Computed values

Q: What does r2SCAN meta-GGA give for SnInAuPd3 [P3m1]?
A: The ρλ figure of merit for c-axis transport is 10.90 10⁻¹⁶ Ω m².

Task: estimate the DFT (PBEsol) result for SnScAl2 [P4/mmm] (fixed Mg2ScSn cell).
Answer: ρλ figure of merit for c-axis transport 9.133 10⁻¹⁶ Ω m²

Task: estimate the r2SCAN meta-GGA result for LaAu2ZnSi2 [P-3m1].
Answer: ρλ figure of merit for c-axis transport 16.36 10⁻¹⁶ Ω m²

Q: What does r2SCAN meta-GGA give for NiCaGe [P4/nmm]?
A: The ρλ figure of merit for c-axis transport is 28.74 10⁻¹⁶ Ω m².